Computed values

Calculations on Ni3Sn4 (C2/m) (-2.4% uniaxial strain along [100]) with SG4 (remark: doubtful: the average over energy may be far from the value at the Fermi level itself, and can even change the other way) yield a density of states within about 0.2 eV of the Fermi level of 0.410 states/eV per atom.
With PBEsol, we obtain for Sn₂ZrPbO₇ (#11) a hole mass (harmonic mean over directions) of 1.851 m_e.
Calculations on Gd₃O₂F₄ (#139) with HSE06 yield a density of states within about 0.2 eV of the Fermi level of 0.125 states/eV per atom, a spin polarisation near the Fermi level of 71.79 % and a largest spin moment on one atom of 7.056 μB.
With r2SCAN, we obtain for TiCdBaSe₄ (#11) a volume of 29.4 Å³ per atom.